Computed values

- AlAg₇ (space group P4/mmm), neutral silver vacancy (site 3 of 4), 32 atoms per supercell: HISS (remark: doubtful) mean density of states in a window of roughly ±0.4 eV centred on EF 0.256 states/eV per atom
- ZnPtSr (space group Pnma), zinc-site cadmium, with 25% cadmium: r2SCAN+SOC mean density of states in a window of roughly ±0.4 eV centred on EF 0.338 states/eV per atom
- NbW3S6Se2 (space group Amm2): SG4 mean density of states in a window of roughly ±0.4 eV centred on EF 0.229 states/eV per atom
- Ir₁₃Fe₃ (space group Amm2), neutral iridium vacancy (site 2 of 7), 32 atoms per supercell: r2SCAN+rVV10 mean density of states in a window of roughly ±0.4 eV centred on EF 0.906 states/eV per atom, spin polarization P close to the Fermi level 3.63 %, max. atomic spin moment ms 3.260 Bohr magnetons
- Ca₆Sb₅P (space group P31m): LDA mean density of states in a window of roughly ±0.4 eV centred on EF 0.185 states/eV per atom, ΔH_mix relative to CaP (P6̄2m) and CaSb (P6̄2m) 29.41 meV atom⁻¹
- TiIr (space group Cmcm): r2SCAN+SOC mean density of states in a window of roughly ±0.4 eV centred on EF 0.706 states/eV per atom
- La3FeAl3Si2 (space group P31m), neutral Al vacancy, 27-atom cell: BEEF-vdW mean density of states in a window of roughly ±0.4 eV centred on EF 0.681 states/eV per atom, spin polarization P close to the Fermi level -24.47 %, M_tot per cell 2.941 Bohr magnetons, max. atomic spin moment ms 1.413 Bohr magnetons
- SrZn2AlSi (space group I4mm), neutral Sr vacancy, 25-atom cell: OFR2 mean density of states in a window of roughly ±0.4 eV centred on EF 0.295 states/eV per atom
- orthorhombic TiLaO₃ (space group Pnma), oxygen-site fluorine (5-fold site), with 4.17% fluorine: HSE06 (remark: doubtful: the cells may differ in a second way, such as a distortion that only some of them made, so their differences needn't come from the stated change) mean density of states in a window of roughly ±0.4 eV centred on EF 0.244 states/eV per atom
- Ca4AuAg2In (space group R-3m): SG4 mean density of states in a window of roughly ±0.4 eV centred on EF 0.600 states/eV per atom
- WMoPt2 (space group P4/mmm), Au substituting for Pt, 1 in 16: PBEsol mean density of states in a window of roughly ±0.4 eV centred on EF 0.790 states/eV per atom
- Ir₇Ru (space group Fm3̄m), neutral iridium vacancy (next to 12 Ir), 32 atoms per supercell: OFR2 mean density of states in a window of roughly ±0.4 eV centred on EF 0.987 states/eV per atom